Formula & System & Functional & Remark & Projectile's kinetic energy 1.2 fs into the simulation [eV] & Projectile's kinetic energy 7.1 fs into the simulation [eV] & Projectile's kinetic energy 13 fs into the simulation [eV] & Projectile's kinetic energy 20.4 fs into the simulation [eV] & Projectile's kinetic energy 29.8 fs into the simulation [eV] & Projectile's kinetic energy 49.4 fs into the simulation [eV] \\
\hline
hydroxylated monoclinic HfO2(001), with 7.6 bridging OH per nm², after adding 7.6 HF per nm² & one impact of a neutral 25 eV Ar atom, incident along the normal, aimed at a point 0.1 Å from the highest Hf atom, on a line that passes 0.70 Å from F at the top and 1.99 Å from H at the top, slab at 0 K, depths below the host's highest atom, negative above it & r2SCAN molecular dynamics & the total energy wasn't well conserved; one trajectory, not a mean & 25.02 & 24.89 & 23.26 & 13.73 & 6.50 & 0.24 \\